Calculated properties

r2SCAN run on V4AlSiC2 (P-6m2) finished: lowest plasmon energy = 18.93 eV, hyperbolic window width = 0.00 eV
r2SCAN run on Sr11In3Al4 (Fm-3m) finished: principal component of the electric field gradient at the indium site = 4.87 ×10²¹ V/m², In NQCC (absolute value) = 90.9 MHz, highest NQR transition frequency for In = 15.1 MHz
HSE06 + SOC run on Sb3O4F (P21/c), holes finished: absolute Seebeck coefficient S(T = 300 K) at doping level N = 1e+18 cm⁻³ = 554 μV K⁻¹, absolute Seebeck coefficient S(T = 300 K) at doping level N = 1e+19 cm⁻³ = 357 μV K⁻¹, absolute Seebeck coefficient S(T = 300 K) at doping level N = 1e+20 cm⁻³ = 172 μV K⁻¹, absolute Seebeck coefficient S(T = 300 K) at doping level N = 1e+21 cm⁻³ = 35 μV K⁻¹
r2SCAN run on Ti2IrPdCu2Ga2 (P-4m2) finished: principal component of the electric field gradient at the iridium site = 1.10 ×10²¹ V/m², asymmetry parameter η of the Ir EFG tensor = 0.00
r2SCAN + SOC run on KNaGdTaO5 (P4/nmm) finished: magnetocrystalline anisotropy energy per unit volume = -0.22 MJ/m³, anisotropy energy E_ani = -0.18 meV per magnetic atom
r2SCAN with HSE06 band edges run on Ba2YTaO6 (Fm-3m), W on Ta's site (remark: further charges may be stable; The perfect crystal gains by a distortion that a defect or a carrier set off in another calculation, so it is probably unstable at 0 K, and these numbers are for the undistorted form) finished: charge-state transition level (1+/0) referenced to the VBM = 3.99 eV, charge-state transition level (1+/0) under the CBM = 0.97 eV, charge-state transition level (0/1-) referenced to the VBM = 4.33 eV, charge-state transition level (0/1-) under the CBM = 0.63 eV, charge-state transition level (1-/2-) referenced to the VBM = 4.74 eV, charge-state transition level (1-/2-) under the CBM = 0.22 eV
r2SCAN+U run on CaZnFe(AsO4)2(O2) (P-1) finished: largest sphere-integrated spin magnetic moment = 3.93 μ_B
r2SCAN with HSE06 band edges run on Nb2O2(Se2O5)(SeO3)2 (Pc), W on Nb's site, site 2a at 0 0.0 0, in the growth that favours it most finished: formation energy with the Fermi level at midgap = 0.58 eV